According to HSE06, orthorhombic W2Pd3Pt3 (space group C222, #21) has a frequency of the lowest Γ-point optical mode (negative values denote imaginary frequencies) of 64.60 cm-1.
At the SevenNet-0 (machine-learned potential) level, trigonal Ni2Ag2In5Bi (space group P3m1, #156) shows a frequency of the lowest Γ-point optical mode (negative values denote imaginary frequencies) of 25.23 cm-1.